Calculated properties

We ran r2SCAN on ScTi4N4 (C2/c) and found that its theoretical density is 4.94 g/cm³, its decomposition energy ΔE_d (compound minus competing phases) is 24 meV per atom, its atomisation energy per atom is 6.49 eV atom⁻¹ and its DOS(E_F) is 0.42 per eV per atom.

When O25 Ti1 V9 (P1) is calculated with r2SCAN+U, the net spin moment is 0.00 μB per atom.

We ran r2SCAN on Cu1 Ge19 N40 Sn1 Zn19 (P1) (remark: the magnetic order is undecided) and found that its maximum atomic magnetic moment μ_max is 0.55 μB, its μ_0M_s is 0.01 T and its energy of the lowest non-ferromagnetic order relative to the ferromagnetic state is 0.0 meV per magnetic atom.

When CsKAgNbS4 (Fdd2) is calculated with r2SCAN+rVV10, the theoretical density is 2.46 g/cm³, the decomposition energy ΔE_d (compound minus competing phases) is 148 meV per atom and the atomisation energy per atom is 4.03 eV atom⁻¹.

We ran r2SCAN on In1 Sc1 Te2 (R-3m) and found that its net spin moment is 0.00 μB per atom.

When H1 O5 Se1 Sm1 (P-1) is calculated with r2SCAN+rVV10, the volume per atom is 13.7 A^3/atom.

We ran PBEsol on C5 Ca1 Ta4 (R-3m) and found that its net spin moment is 0.00 μB per atom.

When Ba2 La1 Pd4 Y1 (Pmm2) is calculated with r2SCAN, the theoretical density is 6.95 g/cm³, the decomposition energy ΔE_d (compound minus competing phases) is 27 meV per atom, the atomisation energy per atom is 4.28 eV atom⁻¹ and the DOS(E_F) is 0.60 per eV per atom.